formula, symmetry, case, theory, remark, result
ordered Zr0.5Ti0.5O2, No. 12, "Nb incorporated on the Ti sublattice, 1 in 6", LDA, "doubtful: the moment doesn't fit the electron count, so bands are partly filled on this k-mesh", net spin moment of the cell 0.751 μB; largest spin moment on one atom 0.220 μB
BiYNa(100), No. 139, 9.0 Å film, WC, -, density of states within about 0.2 eV of the Fermi level 0.807 states/eV per atom